First-principles data

compound & space group & system & functional & remark & result \\
\hline
InGaZnO$_4$ (indium gallium zinc oxide) & P2/m, #10 & $\mathrm{V_{O}}$-$\mathrm{Mg_{Zn}}$, cation-ordered structure, O site coordinated by 3 In + 1 Zn, average distance 2.12 Å, total magnetic moment 1 μB for q = +1 and 0 μB for q = 0, metastable configuration for q = 0 & DD-r2SCAN & one charge is never the lowest (negative U); the pair isn't bound at some charges; such values missed their lab check & lattice relaxation energy in charge state +1, starting from the relaxed structure of charge state 0 1.03 eV; Huang–Rhys factor on the q = +1 potential energy surface, starting from the q = 0 structure 41; effective harmonic phonon energy of the q = +1 potential energy curve in the +1/0 configuration coordinate diagram 21 meV; lattice relaxation energy in charge state 0, starting from the relaxed structure of charge state +1 0.86 eV; Huang–Rhys factor on the q = 0 potential energy surface, starting from the q = +1 structure 32; effective harmonic phonon energy of the q = 0 potential energy curve in the +1/0 configuration coordinate diagram 21 meV \\
bare Mo(110) vs. methylated amorphous SiO$_2$ standing in for SiOCH, σ(Si-CH$_3$) = 2.8 nm⁻², σ(OH) = 1.4 nm⁻² & - & initial uptake of bis(ethylcyclopentadienyl)ruthenium after the inhibitor butanal (100 Pa; a layer with a one-molecule gap in each cell wherever it stays), P$_{prec}$ = 10 Pa & transition-state theory on r2SCAN+rVV10 (no better than guessing on published processes) & this method missed its lab check on sticking probabilities; first steps on ideal surfaces, not a film's selectivity; one patch of a glass that a learned potential made; the limits are for a further step that takes 1 s or no time; the slab may have a lower form; this approach missed its lab check on selectivity; uptake on Mo(110) may be too high; uptake on SiOCH may be too high & lower limit of log_10[R$_{uptake}$(Mo(110))/R$_{uptake}$(SiOCH)] at 150 °C 1.5; upper limit of the log10 uptake-rate ratio Mo(110)/SiOCH at 150 °C 5.5 \\